Calculated properties

| compound | system | theory | remark | ΔEr per H, empty vacancy (charge 0) + H2(g) → filled vacancy (charge +1), Fermi level at the conduction-band minimum, negative = exothermic [eV] | ΔEr per H, empty vacancy (charge +2) + H2(g) → filled vacancy (charge +1), Fermi level at the conduction-band minimum, negative = exothermic [eV] |
|---|---|---|---|---|---|
| O vacancy filled by one H in amorphous In-Hf-Zn oxide, In:Hf:Zn atomic ratio 3:1:2 | mean value over the sites | HISS | a learned potential made the glass; not checked against measurements | -0.16 | -0.95 |
| H-occupied O vacancy in amorphous In-Sn oxide with In:Sn = 9:1 | mean value over the sites | DD-PBE0 | a learned potential made the glass; not checked against measurements | -0.51 | -0.12 |